First-principles data

Compound	Case	Functional	Remark	Result
SiClCH3* decomposition to CH3* + SiCl* on an Si-terminated PtSi(011) slab with axes labelled so that b < a < c	-	r²SCAN+rVV10//rev-vdW-DF2	the same calculation in rev-vdW-DF2 missed its lab check	forward barrier Ea,fwd, referenced to the adsorbed reactant 1.00 eV
the fcc Al(111) / one sheet of graphene / fcc Al(111) junction	listed from the bottom up, matched at 3:4:3 surface cells, strained by up to 0.2%, each crystal's close-packed rows turned from the last one's by 30° then 30°, the two leads twinned, taking the sheet's zigzag rows	r²SCAN+rVV10	an idealized interface	interlayer spacing (between the lower Al and the graphene) 3.69 Å; shortest Al-C distance (between the lower Al and the graphene) 3.70 Å
the reaction CFO* → CO* + F* on Ir(211)	-	r²SCAN+rVV10//rev-vdW-DF2	the same calculation in rev-vdW-DF2 missed its lab check; the saddle is mainly another motion than the bond's breaking	forward barrier Ea,fwd, referenced to the adsorbed reactant 0.61 eV
silicon (001) (clean, 2x1 reconstruction)	band of the Ge-H stretch of GeH bonded to three Si (one mode per cell) at the reacting site after the step AsH3(g) → AsH2* + H* (at the two atoms of one dimer (bare Si and bare Ge)), cell area 2.4 nm²	r²SCAN+rVV10	not checked against measurements; this method's intensities are noisy on Si and Ge, and weak ones by twofold or more; the product may have lower forms	IR intensity per cell with the field normal to the surface 20 km/mol